Calculated properties

r2SCAN meta-GGA gives the (24-1) surface of Zn2WO4 in C2/c a surface formation energy of 0.38 J/m2.

r2SCAN meta-GGA predicts that a (1 0 1)-oriented Cd4 F6 O1 surface in P42/nmc has a surface formation energy of 0.67 J/m2.

r2SCAN+rVV10 predicts that a (0001)-oriented Bi1 La3 S6 surface in R-3 (remark: may be polar) has a surface formation energy of 0.67 J/m2.

r2SCAN meta-GGA predicts that the (031) surface of PbSn3O8 in Immm (remark: may be polar) has a surface formation energy of 1.39 J/m2.

r2SCAN meta-GGA gives a (1 0 -1)-oriented Cu1 Ge3 Sc3 surface in C2/m a surface formation energy of 1.39 J/m2.

r2SCAN meta-GGA predicts that the (010) surface of Y3Pt in Pnma has a surface formation energy of 1.05 J/m2.

r2SCAN meta-GGA predicts that a (1 1 2)-oriented Al2 Au2 Sr1 surface in P4/nmm has a surface formation energy of 0.92 J/m2.

r2SCAN meta-GGA predicts that a (10-12)-oriented Ge1 N3 Sc4 surface in P63/mmc has a surface formation energy of 1.82 J/m2.

r2SCAN meta-GGA predicts that a (3 1 -2)-oriented Ca1 Co1 N2 Sr1 surface in C2/m has a surface formation energy of 0.87 J/m2.

r2SCAN+rVV10 predicts that a (2 0 -1)-oriented Ge1 Sc5 Se5 surface in C2/m has a surface formation energy of 0.77 J/m2.

r2SCAN+rVV10 predicts that a (3 1 0)-oriented ordered Mg0.8Zn0.2Se surface in I-4 has a surface formation energy of 0.72 J/m2.

r2SCAN meta-GGA gives a (0001)-oriented B4 Cr1 Ta1 surface in P6/mmm a surface formation energy of 2.45 J/m2.

r2SCAN meta-GGA predicts that the (203) surface of Ba2Mg3Si4 in C2/m has a surface formation energy of 0.66 J/m2.

r2SCAN meta-GGA gives a (0 0 1)-oriented N4 Sc1 Zr4 surface in C2/m a surface formation energy of 2.01 J/m2.

r2SCAN meta-GGA predicts that the (01-12) surface of Ni2In3 in P-3m1 (no spin) has a surface formation energy of 1.18 J/m2.

r2SCAN meta-GGA gives a (10-14)-oriented Li1 S2 Sc1 surface in R-3m a surface formation energy of 0.51 J/m2.